Simulation summary

Crystal & Space group & Method & Bulk modulus [GPa] \\
\hline
Hf9HgSn2 & P4/mmm & r2SCAN & 116 \\
GeW8 & R-3 & r2SCAN & 298 \\
BiLaO12Ta2Y2 & P2/c & r2SCAN & 132 \\
Nb3Re4Zr & Im-3m & r2SCAN & 258 \\
Co2DySi2 & I4/mmm & r2SCAN & 160 \\
Ga4Ti5O16 & C2/m & r2SCAN & 188 \\
Hf2IrZn & Fm-3m & r2SCAN & 168 \\
CrFeV2 & Fm-3m & r2SCAN & 113 \\
Be4IrPt & F222 & r2SCAN & 206 \\
Mn2OTi4 & Fd-3m & r2SCAN & 124 \\
pyrochlore Ge2O7Y2 & Fd-3m & r2SCAN & 216 \\
N2SrTa & R-3m & r2SCAN & 197 \\
Al2Ir3Ti & P4/mmm & r2SCAN & 250 \\
Fe2LaO5Ra & P4/mmm & r2SCAN+U & 130 \\
GeIn2MgN4 & I-42m & r2SCAN & 149 \\
MnFeN2 & P-3m1 & r2SCAN & 200 \\